DFT results

Calculations on NaScB14 (Imma) with r2SCAN yield a CBM effective mass of 0.37 mₑ.
With r2SCAN, we obtain for LaNb3O9 (P2_1/m) a CBM effective mass of 1.10 mₑ.
Calculations on Au4SnBi (F-43m) with r2SCAN yield a Bi 6s electron count per atom (filled states) of 2.0, a mean energy of the filled bismuth 6s states measured from the Fermi level of -10.85 eV, a Bi 6p electron count per atom (filled states) of 3.1 and a mean energy of the filled bismuth 6p states measured from the Fermi level of -3.26 eV.
With r²SCAN+rVV10, we obtain for KSmSe2 (R-3m) a conduction-band density-of-states effective mass of 1.3 mₑ, an effective density of states in the conduction band at 300 K of 3.9e+19 cm⁻³, an E_CB2 − E_CB1 of 2.31 eV, a hole effective mass mp* of 0.71 mₑ, a hole density-of-states effective mass of 1.4 mₑ and an effective density of states for holes at T = 300 K of 4e+19 cm⁻³.
Calculations on Ba2Pt3CuZn4 (P-4m2) with r2SCAN yield a R(450 nm) of 49 %, a R(550 nm) of 52 %, a R(633 nm) of 60 % and a R(650 nm) of 61 %.
Calculations on Sr2TiO(AsO4)2 (Cc) with r2SCAN yield an electron effective mass at 2° from [101] of 2.0 mₑ and an electron effective mass at 7° from [10−1] of 7.0 mₑ.
With r2SCAN, we obtain for LaAlF6 (Fm-3m) a La 5d electron count per atom (filled states) of 0.8, a lanthanum 5d band centre (filled states only, valence band top at zero) of -1.90 eV, a La 4f electron count per atom (filled states) of 0.2, a lanthanum 4f band centre (filled states only, valence band top at zero) of -1.30 eV, an Al 3p electron count per atom (filled states) of 0.5 and an aluminum 3p band centre (filled states only, valence band top at zero) of -2.73 eV.
Calculations on BiZnF5 (P2_1/c) with r2SCAN yield a conduction-band density-of-states effective mass of 0.76 mₑ, an effective density of states in the conduction band at 300 K of 1.7e+19 cm⁻³, an E_CB2 − E_CB1 of 0.91 eV, a hole effective mass mp* of 4.3 mₑ, a hole density-of-states effective mass of 5.0 mₑ and an effective density of states for holes at T = 300 K of 2.8e+20 cm⁻³.
Calculations on Y5GeSe5 (C2/m) with r²SCAN+rVV10 yield an ε″ (interband, 3 eV) of 4.2 and an ε″ (interband, 5 eV) of 6.8.
Calculations on FeRhGe2 (Pmc2_1) with r2SCAN yield an average QTAIM atomic volume of Fe of 12.1 Å^3, an average QTAIM atomic volume of Rh of 16.6 Å^3 and an average QTAIM atomic volume of Ge of 15.3 Å^3.
Calculations on KHgCrF6 (P-31c) with r²SCAN+U yield a minimum chromium–fluorine bond distance d_min of 1.92 Å, a minimum mercury–fluorine bond distance d_min of 2.32 Å and a minimum potassium–fluorine bond distance d_min of 2.65 Å.
Calculations on C4H6N2O (C2/c) with r²SCAN+rVV10 yield an electron effective mass at 10° from the normal to the ab plane of 4.7 mₑ, an effective electron mass in the b direction of 5.8 mₑ and an effective mass mn* for electrons 10° away from the a axis of 10 mₑ.